Simulation summary

reaction Ir(cod)(Cp)* → Ir(cod)* + (Cp)* on Ir(111) precovered with 7.4 O per nm², 1.61 nm² cell, cod: 1,5-cyclooctadiene | RPBE//rev-vdW-DF2 (remark: DFT didn't follow the whole path; the reactant is unbound in this method, so this means little) | activation energy from the adsorbed reactant: 2.34 eV
CH₃CH₂I(ads) → CH₃CHI(ads) + H(ads) on Ru(0001) with 1.3 nm⁻² of preadsorbed hexafluoroacetylacetonate, 1.59 nm² cell, hfac: hexafluoroacetylacetonate | rev-vdW-DF2 (remark: this method missed its lab check on clean surfaces' barriers; only an estimate, as no saddle converged; further bonds break past the saddle) | activation energy from the adsorbed reactant: 0.63 eV | E_a,rev (from separately adsorbed products): 0.86 eV
elementary step H₂* → 2H* on Mo(321) with a Cl precoverage of 7.2 × 10¹⁴ atoms/cm², 1.11 nm² cell | rev-vdW-DF2 (remark: this method missed its lab check on clean surfaces' barriers) | activation energy from the adsorbed reactant: 0.08 eV | E_a,rev (from separately adsorbed products): 1.06 eV | transition-state energy relative to the gas-phase reactant: -0.15 eV | transition-state energy relative to that on the clean surface, both referenced to the gas phase: 0.25 eV